Simulation summary

BEEF-vdW on rev-vdW-DF2 geometries predicts that an ordered monolayer of the thiol C11H24OS (R-SH → RS* + ½ H2, R = 11-hydroxyundecyl) on clean Cu(100) (remark: not checked against measurements; without the metal adatoms that real thiolates bind; a small difference, which magnifies errors) has a reaction energy per additional molecule as coverage goes from 3.94 to 4.51 nm⁻² (negative if favourable) of -2.3 eV and a reaction energy per additional molecule as coverage goes from 4.51 to 5.26 nm⁻² (negative if favourable) of -0.9 eV.
r²SCAN on HSE06 geometries predicts that a substitutional B impurity at the C site in 4H-carborundum (4H polytype, charge +1, spin 1, on the quasi-cubic site of C, about Cs symmetry, nucleus: C with 4 Si at 1.88 to 1.90 Å, 3.09 Å from the atom with the most spin, mean of 4 alike) (remark: the ground state is unsure; in a test radical the isotropic part was over 25% off the all-electron value) has a carbon-13 contact hyperfine coupling of 7.25 MHz and a ¹³C anisotropic hyperfine parameter b (A∥ = a + 2b) of 3.28 MHz.
PBE0-D3(BJ) predicts that the gas-phase reaction Cu(hfac)2(C2H4) → Cu(hfac)2 + C2H4 (hfac: hexafluoroacetylacetonato) (remark: a ligand is only loosely held) has a reactant Cu-C distance to the leaving group of 2.869 Å, a total Wiberg-Mayer bond order to the leaving ligand of 0.06, a q_Bader(LG), reactant (LG = leaving group) of 0.05 e and a vertical bond dissociation energy, electronic energy only of 35 kJ/mol.
RPBE-D3//r²SCAN+rVV10 gives SF6 adsorbed on hydroxylated wurtzite ZnO(10-10), with 3.0 terminal OH, 3.0 bridging OH and 3.0 H2O per nm² (coverage 0.75 per nm², intact) (remark: not checked against measurements) an E_ads (negative for stable adsorption) of -0.25 eV.
r2SCAN predicts that a free-standing 0.77 nm diameter [110] nanowire of tantalum monophosphide (TaP) (I41md, No. 109) (14-atom Ta7P7 repeat unit, axial transport at 300 K) (remark: not checked against measurements; partly reconstructed from the ideal cut) has a ballistic conductance of 2.38 G₀, a Sharvin conductance per unit area of 0.394 ×10¹⁵ S/m², a Sharvin conductance per unit area relative to the bulk value of 7.29 and a (σ/τ)/(σ/τ)_bulk at equal constant τ of 4.56.
r2SCAN gives an In atom (bonded to 6 O; 2.56 Å from the defect) at interstitial H (charge -1; as a hydroxyl; nearest metals In at 2.4 Å, In at 2.6 Å, In at 2.6 Å, In at 2.9 Å and In at 3.0 Å) in In-Zn-O in the amorphous phase (In:Zn at. ratio 5:1) (remark: such values missed their lab check, which had only other elements; a learned potential made the glass; it may ionize in a larger cell; metals trap two of the electrons, and in HSE06 such forms are almost never as stable as charge +1; includes a lasting rearrangement of the glass; the sign means little, as η is near 1) a ¹¹⁵In C_Q of 172 MHz and a quadrupolar asymmetry of 0.95.
ωB97M-V/SMD//B3LYP-D4 predicts that aqueous-phase water attack on the H-rich nitride or polysilazane model cluster SiH(NH2)2-NHSiH3 with rupture of the Si–N bond (microsolvated by 3 additional waters, in pure water, associative channel) (remark: this method missed its lab check) has an E_elec(RC) rel. to isolated reactants of -40.8 kJ/mol, an electronic energy of the first saddle point (Si–O bond formation) measured from the separated reactants of 28.4 kJ/mol, an electronic energy change from the separated reactants to the first intermediate (adduct) of -74.9 kJ/mol, an electronic energy of the second saddle point (H transfer) relative to the separated-reactant asymptote of -26.0 kJ/mol, an electronic energy of the second intermediate (adduct) relative to the isolated reactants of -36.3 kJ/mol and an electronic energy ΔE of the third TS (transfer of H) measured from the isolated reactants of -30.2 kJ/mol.
LAK on r²SCAN geometries gives an O atom (bonded to 2 In, 1 Ga and 1 Zn; 3.13 Å from the defect) at an O vacancy (charge 0; the missing O was bonded to 1 In, 1 Ga and 1 Zn; nearest metals Zn at 1.6 Å, Ga at 1.9 Å, In at 1.9 Å, Ga at 2.6 Å and Ga at 3.0 Å) in amorphous InGaZnO4 (remark: such values missed their lab check; a learned potential made the glass) a ¹⁷O quadrupolar coupling constant C_Q of -1.45 MHz.
LAK on r²SCAN geometries gives a Zn atom (bonded to 5 O at 2.02 to 2.47 Å) in amorphous In-Ga-Zn-O (In:Ga:Zn = 2:2:1) (defect-free quenched configuration #4) (remark: such values missed their lab check; a learned potential made the glass) a C_Q (e²qQ/h) of ⁶⁷Zn of 5.8 MHz.
r²SCAN+rVV10 predicts that La,F-codoped polar orthorhombic ZrO2 (Pca2₁) with La on 6.25% of cation sites and F on 3.12% of anion sites (fully relaxed, single Zr30La2O62F2 SQS) has an εr^S (static, mean) of 25.8, a long-axis (a) static dielectric constant, strain-clamped of 21.5, a static dielectric tensor component ε22 at constant strain of 27.5 and a static k value along the polar c axis at fixed strain of 28.5.
r2SCAN predicts that off-center O on Ti's site in titanium disilicide (TiSi2) (Cmcm, No. 63) (remark: not checked against measurements) has a ΔEf relative to the most stable O site (Ti-rich limit set by E_f = 0 for a native defect) of 2.48 eV, a ΔEf relative to the most stable O site (Si-rich limit set by E_f = 0 for a native defect) of 0.00 eV and an E_f − E_f,min for O sites at mid-range chemical potentials of 0.66 eV.
PBEsol ΔSCF on r²SCAN+rVV10 geometries gives a Si atom (bonded to H and 3 Cl, and to O and Ir of the surface) of intact adsorbed SiHCl3 on Ir(111)-(2×2) with 0.25 ML of O in fcc sites (at a coverage of 0.98/nm²) (remark: its lab check passed, but had no case like this; partly dissociated, with a bond stretched by over 18%; at best metastable, as a reacted form is lower) a Si 2p3/2 binding energy (referenced to the Fermi level, calibrated to one measured line) of 101.02 eV.
PBEsol ΔSCF on HSE06 geometries gives an O atom (bonded to 2 Zr at 1.97 to 2.00 Å with an angle of 144°; 6.2 Å from the defect's centre; 5.1 Å into the amorphous ZrO2 from the interface) at an O vacancy (charge 0; 1.7 Å into the amorphous ZrO2 from the interface) in a stack of bilayer of a-ZrO2 on top of a-Al2O3 (remark: atoms' shifts narrowly missed their lab check; one small model of the interface) an O 1s CLS vs. the same atom with the defect absent of -0.01 eV, an initial-state part of the defect-induced O 1s BE shift (same atom, with vs. without the defect) of 0.00 eV and a final-state contribution to the O 1s core-level shift relative to the same atom without the defect of -0.01 eV.
HSE06-D3(BJ)//r²SCAN+rVV10 predicts that the reaction N-H* + MoCl5 → N-MoCl4* + HCl at a full inhibitor layer of trichloro(propyl)silane (bound by Si(nPr)Cl3 + H* → SiC3H7Cl2* + HCl; 2.6 per nm²) on a-Si3N4 with 4.3 NH2/nm² and 4.3 NH/nm² (surface cell area 1.16 nm²) (remark: not checked against measurements; its edge-sharing tetrahedra may be unusually reactive; one patch of a glass that a learned potential made; the slab has a lower form) has an E(adsorbed products) − E(separated reactants) of 0.78 eV and an energy of the separated products relative to the separated reactants of 0.25 eV.
PBEsol gives a (001)-oriented TiO2/GeO2 superlattice in the rutile structure (repeating sequence of 3 then 3 cation planes, unstressed cell) (remark: not checked against measurements) an energy with respect to 0.5 rutile TiO2 + 0.5 rutile GeO2 of 91.6 meV per formula unit.
CCSD(T)//ωB97X-D3(BJ) predicts that the gas-phase dissociative ionization e⁻ + SiHMe → SiMe⁺ + H + 2 e⁻ (remark: not checked against measurements) has a thermochemical threshold at 0 K of 10.24 eV.
r²SCAN ΔSCF predicts that a substitutional P impurity at the O site in sapphire (aluminum(III) oxide) (charge +1, atom: P with 1 O at 1.84 Å and 4 Al at 2.13 to 2.34 Å, part of the defect) (remark: such values missed their lab check, which had only other elements) has a P 2p XPS chemical shift vs. P on the Al site (q = +2) of -6.91 eV, a P 2p initial-state CLS vs. P_Al (q = +2) of -6.87 eV and a final-state relaxation contribution to the P 2p BE shift (reference: P on the Al sublattice at charge +2) of -0.04 eV.
LAK + Boltzmann transport with a constant mean free path gives Lu5Si3C (P63/mcm, No. 193) (structure optimized with r2SCAN) (remark: not checked against measurements) a [ρ(B) − ρ(0)]/ρ(0) (orbital, B ⊥ J, mean of three axes, Bλ = 100 T nm) of 2.5 %, a [ρ(B) − ρ(0)]/ρ(0) (orbital, B ⊥ J, mean of three axes, Bλ = 1000 T nm) of 50 %, an orbital LMR at B × MFP = 100 T nm (mean of three axes) of 1.3 % and an orbital LMR at B × MFP = 1000 T nm (mean of three axes) of 20 %.
optB88-vdW//rev-vdW-DF2 predicts that the CH3NH2* fragmentation step giving CH3* + NH2* on an Mo(321) slab (remark: not checked against measurements) has a reaction energy with each species adsorbed separately of -1.74 eV.
r²SCAN ΔSCF on HSE06 geometries gives an O atom (bonded to 3 Hf at 2.03 to 2.24 Å; 2.2 Å from the defect's centre; 2.9 Å into the monoclinic HfO2 from the interface) at an O vacancy (charge +2; 1.8 Å into the monoclinic HfO2 from the interface) in a stack of monoclinic HfO2(001) on amorphous SiO2 (remark: atoms' shifts narrowly missed their lab check; one small model of the interface; atoms move off their sites) an O 1s CLS vs. the same atom with the defect absent of 0.77 eV.
ωB97M-V//r²SCAN+rVV10 gives the reaction La* + 3 F* + SiBr4(g) → La vacancy + LaF2Br(g) + SiFBr3(g) at a top La atom (originally bonded to 9 F) on LaF3(0001) slab (1.33 nm² supercell) (remark: r2SCAN+rVV10 missed its lab check on which materials etch) an overall reaction energy per removed atom of 5.88 eV.
HSE06 ΔSCF predicts that an O atom (bonded to 3 Al at 1.78 to 1.82 Å; 2.9 Å from the defect's centre; 1.5 Å into the amorphous Al2O3 from the interface) at an O vacancy with added N (charge 0; spin moment 1 μB; 0.6 Å into the amorphous InGaZnO4 from the interface) in a stack of amorphous Al2O3 on amorphous InGaZnO4 (remark: atoms' shifts narrowly missed their lab check; one small model of the interface; the mean of any spin-split line; the band offset between the layers probably has the wrong sign) has an O 1s chemical shift from the average binding energy in the bulk-like region of the amorphous InGaZnO4 in the absence of the defect of 1.16 eV.
RPBE on r²SCAN geometries predicts that Pd diffusion by exchange with a vacancy in nickel monosilicide (NiSi) (Pnma, No. 62) (substitutional on the Si site, paired with a Si vacancy, b < a < c setting, chemical potentials limited by the elemental phases or spontaneous vacancy formation, competing compounds neglected) (remark: the same calculation in r2SCAN missed its lab check; may not be converged with the cell's size; an upper bound; diffusion in real samples may be far faster) has an Ea for diffusion, equilibrium cv, Ni-rich of 1.79 eV and an Ea for diffusion, equilibrium cv, Si-rich of 2.72 eV.
r²SCAN+rVV10 gives a rutile cell of 8 TiO2 formula units with 2 Ti replaced with Al and 1 O atom removed (most stable configuration found, (101)-oriented film pseudomorphic on SnO2, P1 symmetry, axes of the ideal rutile cell) (remark: not checked against measurements; undoped rutile TiO2 comes out much too soft; includes local shifts around the defects) an average polar shift of Ti in the a direction of 0.091 Å, a b component of the average Ti polar displacement of 0.070 Å and an average c-axis polar displacement of titanium atoms of 0.059 Å.